| Compound | Space group | System | Functional | Formation energy [eV] |
|---|---|---|---|---|
| Lu2MnSi4 | Amm2 | neutral Mn vacancy defect, Mn-rich | DFT-r2SCAN | -0.39 |